Computed values

| Formula | Space group | System | Method | Remark | Result |
|---|---|---|---|---|---|
| ordered HgTe0.5Se0.25S0.25 | I-42m, tetragonal | - | HSE06 with spin–orbit coupling | - | intrinsic S at T = 300 K (DOS scattering model) -102 μV K⁻¹; intrinsic S at T = 600 K (DOS scattering model) -91 μV K⁻¹; intrinsic S at T = 900 K (DOS scattering model) -79 μV K⁻¹ |
| Sc2Se3 | Fddd | at 300 K | r2SCAN | - | κ_lat (a axis) 4.1 W m-1 K-1; lattice thermal conductivity along [010] 4.2 W m-1 K-1; c-axis phonon thermal conductivity k_ph 3.9 W m-1 K-1 |
| C4H12N2NiO6S2 | P2_1/c, monoclinic | - | r2SCAN+rVV10 | without LO-TO splitting | highest phonon wavenumber at q = 0 (without LO–TO splitting) 3493 cm-1 |
| MgIn2GeO6 | R3, rhombohedral | - | r2SCAN | signs depend on the cell's orientation | electro-optic coefficient r13 -2.30 pm/V; electro-optic coefficient r33 -1.38 pm/V; electro-optic coefficient r11 -0.50 pm/V; electro-optic coefficient r22 -0.38 pm/V; electro-optic coefficient r51 -0.27 pm/V; electro-optic coefficient r41 0.07 pm/V |